At the HSE06 ΔSCF level, an O atom (bonded to 3 Al at 1.80 to 2.04 Å and 1 In at 2.15 Å; 4.6 Å from the defect's centre; 1.4 Å into the amorphous Al2O3 from the interface) at an O vacancy (charge +2; 4.5 Å into the amorphous Al2O3 from the interface) in a stack of cation-terminated In₀.₅Ga₀.₅As(001) capped with Al₂O₃ (remark: atoms' shifts narrowly missed their lab check; one small model of the interface; the alloy is an ordered stand-in) shows an O 1s core-level shift (CLS) referenced to the same atom in the defect-free cell of 1.33 eV.
At the r2SCAN ΔSCF level, an O atom (neighbours In at 2.12 Å (which has 5 O), In at 2.17 Å (6 O), In at 2.20 Å (6 O), In at 2.30 Å (6 O)) in amorphous In-Ga oxide (In:Ga = 1:1) (defect-free, quenched sample 3) (remark: not checked against measurements; a learned potential made the glass) shows an O 1s binding energy relative to the average for oxygen in the defect-free film of -0.11 eV.
At the HSE06 ΔSCF on r2SCAN geometries level, an O atom (neighbours In at 1.99 Å (which has 5 O), In at 2.06 Å (6 O), In at 2.11 Å (6 O)) in amorphous In2O3 (defect-free, quenched sample 3) (remark: not checked against measurements; a learned potential made the glass) shows an O 1s binding energy relative to the average for oxygen in the defect-free film of -0.41 eV.
According to PBEsol ΔSCF on HSE06 geometries, an O atom (bonded to 1 H at 0.98 Å and 2 Zn at 1.93 to 1.97 Å; bonded to the added H; 1.2 Å into the amorphous InGaZn4O7 from the interface) at Si on Zn's site with added H (charge +1; 2.6 Å into the amorphous InGaZn4O7 from the interface) in a stack of amorphous Al2O3 on amorphous InGaZn4O7 (remark: atoms' shifts narrowly missed their lab check; one small model of the interface; includes a wider rearrangement of the stack) has an O 1s core-level shift with respect to the mean binding energy in the interior of a-InGaZn₄O₇ without the defect of 1.16 eV, an initial-state component of the O 1s binding-energy shift, referenced to the average peak position inside the pristine a-InGaZn₄O₇ of 0.28 eV and a ΔBE(O 1s), final-state component, w.r.t. avg. BE inside defect-free a-InGaZn₄O₇ of 0.88 eV.
At the HSE06 ΔSCF on r2SCAN geometries level, an O atom (neighbours Ga at 1.89 Å (which has 4 O), Ga at 1.92 Å (3 O), Ga at 1.98 Å (5 O); 2.08 Å from the defect) at an O vacancy holding one H (charge -1; as H on metal; the missing O was bonded to 3 Ga; nearest metals Ga at 1.4 Å, Zn at 2.0 Å, Ga at 2.3 Å, Zn at 3.0 Å and Ga at 3.2 Å) in amorphous 1:2:1 indium-gallium-zinc oxide (remark: not checked against measurements; a learned potential made the glass; metals trap two of the electrons, and in HSE06 such forms are almost never as stable as charge +1; without the cell's charged background, about 0.2 eV higher per unit of positive charge) shows an O 1s binding energy relative to the average for oxygen in the defect-free film of 0.30 eV.
According to HSE06 ΔSCF on r2SCAN+rVV10 geometries, an O atom (in C2H4O2; bonded to H and C; donating an H bond to O) of reacted acetic acid (turned into C3H7O2 (with CH3 from the slab, on Si)) on CH₃-terminated amorphous SiO₂ (4.1 Si-CH₃ nm⁻²) (coverage = 0.69/nm2) (remark: not checked against measurements; one small patch, and a learned potential made the glass; other products may be lower) has a ΔE_B(O 1s) referenced to gas-phase AcOH (O bonded to H and C) of -2.95 eV.
According to HSE06 ΔSCF on r2SCAN geometries, an O atom (neighbours Zn at 1.88 Å (which has 3 O), Ga at 1.89 Å (4 O), Zn at 2.07 Å (4 O), Zn at 2.09 Å (4 O); 2.21 Å from the defect) at an O vacancy (charge +2; the missing O was bonded to 2 Ga and 3 Zn; nearest metals Zn at 2.1 Å, Ga at 2.2 Å, Zn at 2.4 Å, Zn at 2.4 Å and Ga at 2.8 Å) in low-density a-InGaZnO₄ (ρ = 5.53 g/cm³) (remark: not checked against measurements; a learned potential made the glass; includes a lasting rearrangement of the glass; without the cell's charged background, about 0.2 eV higher per unit of positive charge) has an O 1s binding energy relative to the average for oxygen in the defect-free film of 1.11 eV.
According to PBEsol ΔSCF on HSE06 geometries, an O atom (bonded to 2 Si at 1.67 Å and 1 Na at 2.37 Å; bonded to the added Na; 4.3 Å into the amorphous SiO2 from the interface) at interstitial Na (charge +1; 2.9 Å into the amorphous SiO2 from the interface) in a stack of Si₃N₄ capped with SiO₂ (remark: atoms' shifts narrowly missed their lab check; one small model of the interface) has an O 1s core-level shift with respect to the mean binding energy in the interior of a-SiO₂ without the defect of 0.84 eV, an initial-state component of the O 1s binding-energy shift, referenced to the average peak position inside the pristine a-SiO₂ of 1.11 eV and a ΔBE(O 1s), final-state component, w.r.t. avg. BE inside defect-free a-SiO₂ of -0.27 eV.